| crystal | symmetry | case | theory | remark | result |
|---|---|---|---|---|---|
| RuNiSi2 | P21 | - | optB88-vdW | doubtful: it includes the strain energy of another functional's geometry | heat of formation -0.46 eV atom⁻¹ |
| cubic CrCo₂Al | Fm3̄m | (110) face, 6.0 Å film | WC | doubtful | magnetic moment 0.29 μ_B/atom |
| TiSiC2 | P3m1 | (11-20) surface, 9.7 Å film | PW91 | - | E_vac − E_CBM 3.33 eV |
| Ni₃S₂ | - | (101̄1)-cut slab, about 8 Å thick, with V for the outermost Ni | DFT-PBE | - | nearest-neighbor distance averaged over all atoms 2.241 Å; thickness d from the bottommost to the topmost atom 6.585 Å; substituent–host nearest-neighbor distance in the film 2.288 Å |
| Ge2SiC | P3m1 | (11-20) surface, 8.8 Å film | WC | - | vacuum work function 4.61 eV |
| trigonal TaNbCN | P3m1 | (112̄0) face, 4.5 Å film | DFT-PBE | - | surface energy 2.78 J m-2 |
| SrZn2Si2 | Imm2 | (010) surface, 6.6 Å film | DFT (LDA) | doubtful | N(E) within ~0.2 eV of E_F 0.481 states/eV per atom |
| trigonal Rb₂LiRhCl₆ | P3̄m1 | - | PBE0@PBE | - | calculated band gap E_g 4.11 eV |
| tetragonal IrCu | P4/mmm | V_Ir (q = 0), 32-atom cell, Cu-rich | DFT-r2SCAN | - | formation energy 0.94 eV |
| Mg3CdF8 | P2/m | - | DFT-r2SCAN | - | calculated largest E_g near the Fermi energy 5.582 eV; calculated energy separation between the highest filled and lowest empty states 5.582 eV |
| tetragonal GaSb | I4̄m2 | (100) face, 16.6 Å film | PET-OMat-S (machine-learned potential) | - | surface energy 0.23 J m-2 |
| Hf3Ti3Cr2N8 | Immm | - | vdW-DF2 | doubtful: it includes the strain energy of another functional's geometry | enthalpy of mixing ΔH_mix from the P4/mmm end members Ti₃CrN₄ and Hf₃CrN₄ 7.108 meV atom⁻¹ |
| Janus PtSSe | P3m1 | sheet, 1 layer | rev-vdW-DF2 | doubtful | IP 6.46 eV |
| rhombohedral HfTaC₂ | R3̄m | - | PET-OMAD-S (machine-learned potential) | - | heat of formation -0.91 eV atom⁻¹ |
| Ge2SbGaTe4Se | P3m1 | - | MACE-MPA-0 (machine-learned potential) | doubtful: it includes the strain energy of another functional's geometry | enthalpy of mixing ΔH_mix from the P3m1 end members Ge₂SbGaTe₅ and Ge₂SbGaSe₅ 8.911 meV atom⁻¹ |
| La3In | - | (111) film, about 9 Å thick, with Sn for the outermost In | DFT-PBE | - | nearest-neighbor distance averaged over all atoms 3.432 Å; thickness d from the bottommost to the topmost atom 5.887 Å; substituent–host nearest-neighbor distance in the film 3.459 Å |